Computed values

1. fcc Rh symmetric tilt Σ5 (310)/[001] GB with Ti solute, on a Rh site at a distance of 2.3 Å from the grain boundary plane, 1 solute atom per 0.91 nm² of boundary: r2SCAN (remark: this method missed its lab check) E_seg relative to a substitutional site in bulk Rh (negative if bound) -0.08 eV